Computed values

W(CO)6 adsorbed on amorphous SiO2 with 4.1 Si-CH3 per nm², coverage 0.69 per nm², intact
functional: r²SCAN+rVV10
remark: one small patch, and a learned potential made the glass
distortion energy of the surface on adsorption: 0.01 eV
adsorbate distortion energy: 0.01 eV
interaction energy between the deformed adsorbate and the deformed surface: -0.58 eV
nonlocal dispersion contribution to the adsorption energy: -0.40 eV